DFT results

When HfO4V in Pc, no. 7 is calculated with PBE, the ΔE_f is -2.95 eV/atom.
We ran PBEsol on BaCoOSe in Cmcm, no. 63 and found that its ΔE_f is -1.40 eV/atom.
When TlYSn2O6 in I-42m is calculated with MACE-MPA-0 (machine-learned potential), the ΔE_f is -1.96 eV/atom.
We ran PBEsol on AgMo in Cmmm, no. 65 (remark: doubtful: it includes the strain energy of another functional's geometry) and found that its ΔE_f is 0.49 eV/atom.
We ran WC on As5In6Sb in Cm, no. 8 and found that its ΔE_f is -0.16 eV/atom.
We ran PBEsol on O5RuW in Amm2, no. 38 and found that its ΔE_f is -1.65 eV/atom.
We ran PBE on InGa4P5 in Imm2 and found that its ΔE_f is -0.37 eV/atom.
We ran LDA on OSi6 in P-31m, no. 162 (remark: doubtful: it includes the strain energy of another functional's geometry) and found that its ΔE_f is 0.19 eV/atom.
We ran WC on Cl3Y in P6_3/m, no. 176 (remark: doubtful: it includes the strain energy of another functional's geometry) and found that its ΔE_f is -2.37 eV/atom. Experimentally, Cl3Y (monoclinic, C2/m) has a formation enthalpy of -1000 kJ/mol (298 K).
We ran PBE on Hf2Se8SnZr in I-42m, no. 121 and found that its ΔE_f is -0.88 eV/atom.
When AgBiO2 in P4mm, no. 99 is calculated with r2SCAN (remark: doubtful: it includes the strain energy of another functional's geometry), the ΔE_f is -0.64 eV/atom.
When Mg2CdZnTe4 in Pm is calculated with PET-OMat-S (machine-learned potential), the ΔE_f is -0.66 eV/atom.